Calculated properties

Compound & Space group & System & Functional & Remark & Density of states within about 0.2 eV of the Fermi level [states/eV per atom] \\
\hline
Nb$_2$WSi$_2$ & P4/mbm, #127 & - & r2SCAN+SOC & - & 0.520 \\
CuAu$_5$Sn$_4$ & - & slab model of the (110) surface, slab thickness of about 12 Å & DFT-PBEsol & doubtful & 0.362 \\